{"compound": "Ta2NiS4", "space_group": "#164", "method": "r2SCAN+rVV10", "remark": "doubtful: differences from other cells or methods may come from unequal k-meshes, smearings or other settings", "largest local spin magnetic moment μ_spin [μ_B]": 0.951}
{"compound": "CuInHf2O6", "space_group": "R3", "system": "neutral In-on-Hf antisite (site 1 of 2), 40-atom cell", "method": "BEEF-vdW", "largest local spin magnetic moment μ_spin [μ_B]": 0.212}
{"compound": "FeF2", "system": "thin (001)-oriented layer, t ≈ 10 Å, outermost F atoms replaced with H", "method": "DFT-r2SCAN", "largest local spin magnetic moment μ_spin [μ_B]": 3.758}
{"compound": "CoBr2", "space_group": "P-3m1", "method": "rVV10", "largest local spin magnetic moment μ_spin [μ_B]": 2.493, "measured": "ordered moment = 2.8 μB (hexagonal, for Co, neutron diffraction)"}